CSe₂ [R3̄c], at p = 1 GPa | HSE06+D3 | strong-absorption onset (α = 10 μm⁻¹): 3.170 eV | reflectance (589 nm): 18.64 % | RI at 589 nm: 2.520 | imaginary part of the refractive index at 589 nm: 0.000 | RI at 193 nm: 1.393 | imaginary part of the refractive index at 193 nm: 0.193
HfO₂ [Pa3̄] | evGW@r²SCAN | strong-absorption onset (α = 10 μm⁻¹): 7.080 eV | reflectance (589 nm): 12.07 % | RI at 589 nm: 2.065 | imaginary part of the refractive index at 589 nm: 0.000 | RI at 193 nm: 2.606 | imaginary part of the refractive index at 193 nm: 0.000; vs measured: HfO2 (phase not stated): refractive index = 1.95 (infrared)
Tl4CdHgSi2S8 [P-42m] | evGW0@r²SCAN | strong-absorption onset (α = 10 μm⁻¹): 3.099 eV | reflectance (589 nm): 21.46 % | RI at 589 nm: 2.726 | RI at 193 nm: 2.442 | imaginary part of the refractive index at 193 nm: 2.005
Ag2AsOF5 [Imm2], +2% biaxial strain in the (001) plane, other dimensions held | PBEsol | strong-absorption onset (α = 10 μm⁻¹): 4.947 eV | reflectance (589 nm): 6.671 % | RI at 589 nm: 1.693 | imaginary part of the refractive index at 589 nm: 0.062 | RI at 193 nm: 1.762 | imaginary part of the refractive index at 193 nm: 0.463